Computed values

Q: What does PBEsol give for VW3 [Cmmm]?
A: The bulk modulus is 290 GPa.

Task: estimate the revPBE result for Zr₃Nb₂C₅ [#139] (using the Ta₃Nb₂C₅ cell parameters).
Answer: N(E) within ~0.2 eV of EF 0.281 states/eV per atom

Task: estimate the Stillinger-Weber (force field) result for a two-dimensional (2D) nanosheet of Mo₂Se₃S.
Answer: lowest zone-center optical phonon frequency (negative if imaginary) 124.0 cm-1

Task: estimate the EAM (force field) result for Ti₂MoNi [#123].
Answer: c44 87.53 GPa, Poisson's ratio νH in the Hill approximation 0.312, longitudinal wave velocity of the polycrystalline aggregate 5.720 km s⁻¹, speed of sound (shear waves, polycrystal) 2.990 km s⁻¹ and elastic Debye temperature θD 399.4 K

Task: estimate the EAM (force field) result for CoCu2Al2 [R3m].
Answer: mean atomic volume 14 Å³/atom

Task: estimate the MACE-MPA-0 (machine-learned potential) result for lead titanate [#160] (-1% uniaxial strain parallel to [0001]).
Answer: strain energy 0.667 meV/atom and uniaxial stress (tension positive) -1.638 GPa

Q: What does PBEsol give for MgTiCl3 [Cmcm] (remark: doubtful)?
A: The N(E) within ~0.2 eV of EF is 0.361 states/eV per atom and the spin polarization around the Fermi energy is 88.72 %.

Task: estimate the AM05 result for cubic vanadium monoxide (-1.5% (110) biaxial strain).
Answer: N(E) within ~0.4 eV of EF 0.732 states/eV per atom and largest atomic spin magnetic moment 1.613 Bohr magnetons

Task: estimate the rigid-ion Morse (force field) result for BST50 [#107] (+1.5% uniaxial strain parallel to [100]) (remark: doubtful).
Answer: strain energy 2.075 meV/atom and uniaxial stress (tension positive) 3.493 GPa

Task: estimate the PBE result for CaZrTa2O8 [C2] (-0.5% biaxial strain in the (100) plane).
Answer: theoretical direct gap Eg,dir 3.641 eV

Task: estimate the AM05 result for platinum(II) oxide [#131].
Answer: lowest zone-center optical phonon frequency (negative if imaginary) 134.6 cm-1

Task: estimate the rev-vdW-DF2 result for ScGe2SbTe5 [P3m1] (+2% biaxial strain in the (0001) plane, other dimensions held).
Answer: strain energy 7.230 meV/atom and mean in-plane stress (negative in compression) 1.875 GPa

Q: What does PBEsol give for Mn₃Co₆Ga₂Sn [#164]?
A: The net spin moment is 1.1 μ_B/atom.

Q: What does WC give for Al2PAs [R3m]?
A: The formation energy per atom is -0.5 eV per atom.

Q: What does WC give for CoSnH3 [Cmcm] (remark: doubtful: it includes the strain energy of another functional's geometry)?
A: The formation energy per atom is 0.1 eV per atom.

Task: estimate the r2SCAN result for Nb₂MoRu₉ [#123] ((110) biaxial strain, ε∥ = -4.5%, ε⊥ = 0).
Answer: average nearest-neighbor distance ⟨dNN⟩ 2.604 Å, minimum distance from Mo to its nearest neighbors 2.604 Å and distance from Mo to its farthest first-shell neighbor 2.727 Å

Task: estimate the HSE06 result for a two-dimensional (2D) nanosheet of ZrSnP₂Cl₂ (remark: doubtful).
Answer: electron affinity χ 5.1 eV

Task: estimate the LDA result for MgCd₄Se₂Te₃ [#119] (-1.5% uniaxial strain parallel to [110]).
Answer: theoretical direct gap Eg,dir 0.630 eV

Task: estimate the PBE+D3(BJ) result for B₂NP [#187].
Answer: unit-cell parameter a 2.910 Å, cell length c 6.611 Å, crystal density 2.281 g cm⁻³ and average nearest-neighbor distance ⟨dNN⟩ 1.680 Å

Task: estimate the r2SCAN result for a two-dimensional (2D) nanosheet of chromium germanium telluride (ε_biax = -2.4% in plane).
Answer: ionization potential 4.7 eV

Task: estimate the PBE result for TiPtSi₂ [#6].
Answer: N(E) within ~0.4 eV of EF 0.591 states/eV per atom

Task: estimate the PET-MAD-S 1.6 (machine-learned potential) result for Hf₄AlN₃ [#194] (remark: without LO-TO splitting).
Answer: top zone-centre optical mode 543 cm-1

Task: estimate the GFN1-xTB (tight binding) result for HfSi₄C₅ [#119].
Answer: lowest zone-center optical phonon frequency (negative if imaginary) 82.42 cm-1

Q: What does GFN1-xTB (tight binding) give for In₂GaN₃ [#164] ((101̄0) biaxial strain, ε∥ = +2.25%, ε⊥ = 0)?
A: The strain energy is 10.74 meV/atom and the mean in-plane stress (negative in compression) is 5.524 GPa.

In the lab, MoSi2 (I4/mmm) shows a formation enthalpy of -31.48 kcal/mol (298 K).
Q: What does PBE give for α-MoSi2 [I4/mmm]?
A: The formation energy per atom is -0.5 eV per atom.

Task: estimate the GLLB-SC result for GeSi₃O₈ [#5] (uniaxial [010] strain of -1.5%, laterally clamped).
Answer: directional harmonic mean hole mass ⟨1/mh*⟩⁻¹ 3.196 mₑ

Q: What does PBEsol give for Mg2ZnO3 [I4/mmm]?
A: The unit-cell parameter a is 2.996 Å, the cell length c is 12.68 Å, the crystal density is 4.728 g cm⁻³, the average nearest-neighbor distance ⟨dNN⟩ is 2.105 Å, the minimum distance from Zn to its nearest neighbors is 2.119 Å and the distance from Zn to its farthest first-shell neighbor is 2.132 Å.

Q: What does PBEsol give for cubic barium zirconate [#221] (-0.8% uniaxial strain parallel to [110]) (remark: doubtful)?
A: The directional harmonic mean hole mass ⟨1/mh*⟩⁻¹ is 1.166 mₑ.

Q: What does MACE-MPA-0 (machine-learned potential) give for Be₂CrCo [#225]?
A: The longitudinal wave velocity of the polycrystalline aggregate is 7.230 km s⁻¹, the speed of sound (shear waves, polycrystal) is 4.085 km s⁻¹ and the elastic Debye temperature θD is 639.8 K.

Task: estimate the PBE+D3(BJ) result for InGa₂AlSe₄ [#156] (+1% (0001) biaxial strain).
Answer: directional harmonic mean hole mass ⟨1/mh*⟩⁻¹ 0.236 mₑ, strain energy 1.499 meV/atom and mean in-plane stress (negative in compression) 0.970 GPa

Q: What does LDA give for SnSi₂Ge₃ [#119] ((001) biaxial strain, ε∥ = +3%, ε⊥ = 0)?
A: The strain energy is 20.55 meV/atom and the mean in-plane stress (negative in compression) is 4.534 GPa.

Q: What does Stillinger-Weber (force field) give for a sheet of WMoS4 (remark: without LO-TO splitting)?
A: The top zone-centre optical mode is 498 cm-1.